Calculated properties

Fe2Pd9Au (P4/mmm) by r²SCAN -> mean Bader charge (Fe) 0.86 e, mean Bader charge (Pd) -0.17 e, mean Bader charge (Au) -0.20 e
ScPd6Cu (Fm-3m) by r²SCAN -> colour CIELAB (L*) 80, colour CIELAB (a*) -2, colour CIELAB (b*) -5, colour CIELAB (C*) 6
Ca2LaNi (Cmcm) by r²SCAN -> formation energy -0.08 eV per atom
RuCu3Al4 (P4/mmm) by r²SCAN -> shear modulus 63.3 GPa, Young's modulus 167 GPa, Poisson ratio 0.32, density 6.40 g/cm³, hydrostatic bulk modulus 156 GPa, universal anisotropy index 3.2
Ga2Ge2O7 (P2_1/c) by r²SCAN -> electron effective mass 0.32 electron masses
K3MoN3 (Cmcm) by r²SCAN + spin-orbit coupling -> valence spin splitting 0.00 meV, valence spin splitting coefficient α 0.00 eV Å, conduction spin splitting 0.00 meV, conduction spin splitting coefficient α 0.00 eV Å
MgZnMnSiO6 (Cmce) by r²SCAN+U -> other spins edge below the valence band top 0.09 eV, other spins edge above the conduction band bottom 1.56 eV
Pd4PtSb2 (P4/mmm) by r²SCAN -> colour CIELAB (L*) 81, colour CIELAB (a*) 2, colour CIELAB (b*) 3, colour CIELAB (C*) 3
SrPdPt2Ge2 (P-3m1) by r²SCAN -> width of hyperbolic range 1.81 eV, mean interband ε2 from 800 to 2500 nm 19
TcBe22 (Fd-3m) by r²SCAN -> mean Bader charge (Tc) -6.83 e
NaLaEuF6 (P3) by r²SCAN -> energy above hull 0.0 meV/atom, cohesive energy 5.43 eV/atom, density 5.59 g/cm³
Sc2GaC (C2/c) by r²SCAN -> mean Bader charge (Sc) 1.65 e, mean Bader charge (Ga) -1.08 e, mean Bader charge (C) -2.21 e
Sc4MgRu5 (P4/mmm) by r²SCAN -> field gradient Vzz (Mg) -0.03 ×10²¹ V/m²
TmNi2SbO6 (R3) by r²SCAN+U -> sizes of spin moments without 4f moments (with spin-orbit coupling, Ni) 1.69 μB
RbCdAlF6 (Imma) by r²SCAN -> field gradient Vzz (Rb) 1.20 ×10²¹ V/m², field gradient's asymmetry (Rb) 0.11, quadrupole coupling size (Rb) 3.87 MHz, highest NQR line (Rb) 1.94 MHz, field gradient Vzz (Cd) 10.2 ×10²¹ V/m², field gradient's asymmetry (Cd) 0.66
La2PtAuGe4 (Amm2) by r²SCAN -> plasma frequency 3.36 eV, rms Fermi velocity 5.17 ×10⁵ m/s, resistivity times mean free path 24.9 ×10⁻¹⁶ Ω m², lowest plasma frequency 2.50 eV, highest plasma frequency 4.09 eV, resistivity times mean free path along best axis 19.0 ×10⁻¹⁶ Ω m²
PbIn6Cl8 (R-3) by r²SCAN+rVV10 -> electrons per atom (filled shells, Pb 6s) 1.9, band centre from the valence band top (filled shells, Pb 6s) -6.59 eV, electrons per atom (filled shells, Pb 6p) 1.3, electrons per atom (filled shells, In 5s) 1.8, band centre from the valence band top (filled shells, In 5s) -2.22 eV, electrons per atom (filled shells, In 5p) 0.9
CsIn5S8 (C2/m) by r²SCAN -> mean Bader basin volume (Cs) 36.3 Å³, mean Bader basin volume (In) 15.7 Å³, mean Bader basin volume (S) 28.4 Å³
Mg2Al3VS8 (R-3m) by r²SCAN -> quadrupole coupling size (Al) 1.41 MHz, highest NQR line (Al) 0.396 MHz, field gradient Vzz (V) -7.49 ×10²¹ V/m², field gradient's asymmetry (V) 0.82, quadrupole coupling size (V) 9.42 MHz, highest NQR line (V) 1.87 MHz
K2U3O8(IO3)4 (P-1) by r²SCAN -> formation energy -1.79 eV per atom
Ag6Br5F (P3m1) by HSE06 -> calculated band gap 1.75 eV
NaTlSe (Pnma) by r²SCAN+rVV10 shifted to the HSE06 gap -> refractive index at long wavelengths 2.80, electronic permittivity 7.86, refractive index at 589 nm 3.52, birefringence at long wavelengths 0.216, birefringence at 589 nm 0.299, onset of direct absorption at 1 per μm 1.95 eV
LaTi2Sn (Cmcm) by r²SCAN -> shear modulus 38.1 GPa, Young's modulus 97.1 GPa, Poisson ratio 0.28, density 5.96 g/cm³, hydrostatic bulk modulus 72.4 GPa, universal anisotropy index 1.6
C26H18Cl2N2Pd (P-1) by r²SCAN+rVV10 -> electrons per atom (filled shells, C 2p) 2.8, band centre from the valence band top (filled shells, C 2p) -5.03 eV, electrons per atom (filled shells, Cl 3p) 5.6, band centre from the valence band top (filled shells, Cl 3p) -1.85 eV
Sr4BiNTe (I4mm) by r²SCAN+rVV10 shifted to the HSE06 gap -> refractive index at 589 nm (across c) 3.18, refractive index at 589 nm (along c) 2.90
La3Pd2In3 (P-62m) by r²SCAN -> resistivity times mean free path along worst axis 29.2 ×10⁻¹⁶ Ω m²
KAgHfS3 (P21/m) by r²SCAN + spin-orbit coupling -> valence spin splitting 0.00 meV, valence spin splitting coefficient α 0.00 eV Å, conduction spin splitting 0.00 meV, conduction spin splitting coefficient α 0.00 eV Å
CaMgNiF6 (P-31c) by r²SCAN+U -> shear modulus 37.0 GPa, Young's modulus 96.8 GPa, Poisson ratio 0.31, density 3.48 g/cm³, hydrostatic bulk modulus 82.8 GPa, universal anisotropy index 0.77
Nd3CoGaS7 (P6_3) by r²SCAN -> electron effective mass 10.00 electron masses
Ti2AuGa (Cmmm) by r²SCAN -> resistivity times mean free path along worst axis 24.8 ×10⁻¹⁶ Ω m²
Cu2InSn (Pmm2) by r²SCAN -> interband ε2 (3 eV) 7.0, interband ε2 (5 eV) 5.8
MgPt5P (P4/mmm) by r²SCAN -> colour CIELAB (L*) 83, colour CIELAB (a*) 0.00, colour CIELAB (b*) -1, colour CIELAB (C*) 1